| Crystal | Symmetry | System | Functional | Remark | Result |
|---|---|---|---|---|---|
| the gas-phase reaction PCl3 + NH3 → PCl2(NH2) + HCl | - | - | transition-state theory on ωB97M(2)//PBE0-D3(BJ) | not checked against measurements; the barrier from the reactants' complex may be much higher | log10 of the rate per molecule in s⁻¹ at a co-reactant partial pressure of 100 Pa and 200 °C -1.9; log10 of the rate per molecule in s⁻¹ at a co-reactant partial pressure of 100 Pa and 300 °C -1.1; log10 of the rate per molecule in s⁻¹ at a co-reactant partial pressure of 100 Pa and 400 °C -0.5 |
| monoclinic (P21/c) HfO2 with Gd on 6.25% and Si on 3.12% of cation sites and compensating vacancies on 1.56% of O sites | - | relaxed lattice parameters and positions (zero stress), one Hf29Gd2SiO63 SQS, no configurational averaging | r2SCAN+rVV10 | not checked against measurements | Hill-averaged bulk modulus 185 GPa; Hill-averaged shear modulus 86 GPa |
| amorphous InGaZnO_x (In/Ga/Zn molar ratio 4/2/3) | - | Ga atom (bonded to 4 O; 3.03 Å from the defect) at an O vacancy holding two H (charge 0; as two H on metals; the missing O was bonded to 3 In; nearest metals In at 2.0 Å, In at 2.2 Å, In at 2.3 Å, Ga at 3.0 Å and Zn at 3.1 Å) | DFT (r2SCAN) | not checked against measurements; a learned potential made the glass; with the core hole its sign may differ | Ga 1s BE shift (initial state only) vs. mean Ga BE of the defect-free film -0.49 eV; initial-state Ga 1s core-level shift (CLS) from the same atom's binding energy in the pristine structure 0.04 eV |
| indium gallium oxide (amorphous, 1 In per 2 Ga) | - | O atom (bonded to 2 In and 2 Ga; to 2 In and 1 Ga without the defect; 2.93 Å from the defect) at an O vacancy holding one H (charge -1; as H on metal; the missing O was bonded to 2 In and 2 Ga; nearest metals Ga at 1.9 Å, Ga at 2.4 Å, In at 2.5 Å, In at 2.6 Å and In at 2.7 Å) | DFT (r2SCAN) | such values missed their lab check; a learned potential made the glass; metals trap two of the electrons, and in HSE06 such forms are almost never as stable as charge +1 | ¹⁷O quadrupolar coupling constant C_Q 3.13 MHz; quadrupolar asymmetry 0.30 |
| HF(a) → F(a) + H(a) on the Mo(110) surface predosed with oxygen to a coverage of 10.7 atoms/nm² | - | periodic surface cell of 1.12 square nanometres | rev-vdW-DF2 | this method missed its lab check on clean surfaces' barriers; the layer has a lower arrangement that the search missed | reaction barrier measured from the adsorbed reactant 0.76 eV; TS energy vs. gas-phase reactant 0.35 eV; change in transition-state energy from the clean surface, with both energies relative to the gas 0.56 eV |
| hexagonal LiPt | #187 | - | DFT-PBEsol | not checked against measurements | aa component of the squared intraband plasma frequency, (ħω_p,aa)² 64.0 eV²; (ħω_p,c)² 12.3 eV² |
| pair of neutral Mg and Mn atoms in vacuum | - | spin-polarized (unrestricted), lowest state found | scalar-relativistic r2SCAN | - | ⟨S²⟩ value at R = 0.15 Å 0.80; ⟨S²⟩ value at R = 0.2 Å 0.78; ⟨S²⟩ value at R = 0.25 Å 0.76; ⟨S²⟩ value at R = 0.3 Å 0.75; ⟨S²⟩ value at R = 0.35 Å 0.77; ⟨S²⟩ value at R = 0.4 Å 0.77 |
| C40 MoSi2 | - | B replacing Si, μ_i = μ_i(pure element) for every species | hybrid DFT (HSE06) | an unsure finite-size correction; not checked against measurements | ΔH_f (E_F = E_VBM + E_g/2) 1.10 eV; lowest-formation-energy charge state at midgap -1 e; defect formation energy ΔH_D,q (q = -1, E_F = E_V) 1.36 eV |
| amorphous Si2N2O substrate exposing 1.7 NH2, 3.4 OH and 3.4 NH sites per square nanometer | - | aniline adsorbed, 1.18 nm² periodic slab model | ωB97M-V//r2SCAN+rVV10 | not checked against measurements; one patch of a glass that a learned potential made; the slab has a lower form | adsorption energy of the intact molecule, negative when bound -0.84 eV |
| O2* → 2 O* on C2H5-precovered Ru(0001) (5.9 C2H5/nm²) | - | periodic surface cell of 1.02 square nanometres | harmonic transition-state theory on RPBE//rev-vdW-DF2 | an adsorbed state may be short-lived; no saddle was found on the path | decadic logarithm of the forward rate coefficient in s⁻¹ at 200 °C 11.7; decadic logarithm of the forward rate coefficient in s⁻¹ at 300 °C 12.0; decadic logarithm of the forward rate coefficient in s⁻¹ at 400 °C 12.2 |
| gas-phase silylation Al(CH3CH(CH3)O)(CH3)2 + SiH4 → Al(CH3CH(CH3)O)(SiH3)(CH3) + CH4 | - | - | ωB97X-D3(BJ) | - | R_Al–C (reacting bond in reactant 1) 1.95 Å; Al-C Mayer BO (reacting bond, reactant 1) 1.08; Hirshfeld atomic charge on aluminum in reactant 1 0.61 e; internuclear distance of the reacting H–Si bond in the second reactant 1.48 Å; MBO(H–Si) for the reacting bond in the second reactant 0.96 |
| amorphous InGaZnO_x (In/Ga/Zn molar ratio 2/2/1) | - | O atom (bonded to 3 In and 1 Zn at 1.99 to 2.25 Å), no defects, quench #5 | HSE06 on r2SCAN geometries | such values missed their lab check; a learned potential made the glass | ¹⁷O quadrupolar coupling constant C_Q 2.61 MHz |
| aminated monoclinic HfO2(001), with 3.8 bridging NH2 and 3.8 bridging OH per nm² | - | band of the antisymmetric Hf-O stretch of OH bonded to two Hf (mixed with the skeletal bend at Hf bonded to N and six O; 4 modes per cell), slab model with a cell area of 1.1 nm² | rev-vdW-DF2 | such values missed their lab check in r2SCAN+rVV10; less sure, as it couples to atoms that were held | ω_harm (intensity-weighted mean) 513 cm⁻¹ |
| CH3N(CH2)CHC(CH2)O adsorbed on the Cu(111) surface | - | - | rev-vdW-DF2 | - | nearest surface Cu distance from adsorbate C 2.08 Å; nearest surface Cu distance from adsorbate O 2.02 Å; maximum C-C bond length within the adsorbate 1.46 Å; internal C-O bond length of the adsorbate 1.30 Å; longest C-N bond length in the adsorbate 1.45 Å |
| 4H-SiC(0001), with one OH on each top Si atom, after replacing 3.1 OH per nm² by Cl | - | 0.98 nm² cell | r2SCAN+rVV10 | on the hexagonally stacked one of this polytype's two terraces; the starting surface has a lower form | number of broken back bonds per cell 0.0 |
| inverse spinel O4SnZn2 | #91 | Sr replacing Sn, growth conditions chosen to minimise the dopant's formation energy, chemical potentials of -5.67 eV (Sr) and -3.41 eV (Sn) referenced to the elements | r2SCAN with HSE06 band edges + a polaron self-interaction correction | not checked against measurements | defect formation energy ΔH_D,q (q = -1, E_F = E_V) 6.38 eV |